Calculated properties

DFT-r2SCAN predicts that Zn6S5Se (space group C2/m) has a formation energy from the elements of -0.65 eV/atom.
r2SCAN+SOC gives AgMgCuSe$_2$ (space group P2/c, #13) a formation energy from the elements of -0.57 eV/atom.
DFT (LDA) predicts that CrSnO$_2$ (space group P6$_3$/mmc, #194) has a formation energy from the elements of -1.75 eV/atom.
DFT-PBEsol predicts that Y$_2$Pt$_2$Sn (space group Immm, #71) has a formation energy from the elements of -1.10 eV/atom.
DFT-HSE06 predicts that Ti$_3$Mo$_2$Ni (space group P4/mmm, #123) has a formation energy from the elements of -0.13 eV/atom.
DFT-PBEsol gives Ga$_4$Al$_2$As$_5$P (space group Cm, #8) a formation energy from the elements of -0.36 eV/atom.
DFT (LDA) gives Ti2AlN (space group P63/mmc) a formation energy from the elements of -1.43 eV/atom.
DFT-HSE06 gives Sr2Ca2Mg2AsP3 (space group Cm) a formation energy from the elements of -1.20 eV/atom.
DFT (LDA) gives Mg$_2$Sc$_2$Ag$_3$ (space group R$\bar{3}$m, #166) (remark: doubtful: it includes the strain energy of another functional's geometry) a formation energy from the elements of -0.21 eV/atom.
MACE-MPA-0 (machine-learned potential) gives KCaBiI$_6$ (space group P312, #149) a formation energy from the elements of -1.26 eV/atom.
DFT-r2SCAN gives LaIn$_2$BiTe$_4$ (space group P2/m, #10) a formation energy from the elements of -0.75 eV/atom.
PET-OMat-S (machine-learned potential) predicts that BaLuCu$_2$Ge$_2$ (space group P$\bar{3}$m1, #164) has a formation energy from the elements of -0.54 eV/atom.